Calculated properties

r2SCAN meta-GGA run on Bi2La5O12 (C2/m), (110) face, outermost layer LaO2, subsurface 2 O and, on the other side, outermost layer 2 O, subsurface Bi finished: mean surface energy = 0.66 J/m², mean tensile surface stress averaged over directions = 0.5 N/m
RPA+ on r2SCAN's orbitals run on GaSb, Mg migration by the interstitial mechanism, zinc-blende, charge +2 finished: migration barrier (in all three dimensions) = 0.62 eV